According to r²SCAN, a Zn atom (bonded to 4 O; 3.86 Å from the defect) at an O vacancy (charge 0; the missing O was bonded to 2 In and 1 Ga; nearest metals In at 1.0 Å, In at 2.2 Å, Ga at 2.9 Å, Ga at 3.4 Å and Zn at 3.7 Å) in amorphous InGaZnO4 quenched at 270 K/ps (remark: such values missed their lab check; a learned potential made the glass; the structure isn't a minimum in HSE06) has a C_Q(⁶⁷Zn) of -22.5 MHz and an EFG tensor asymmetry of 0.50.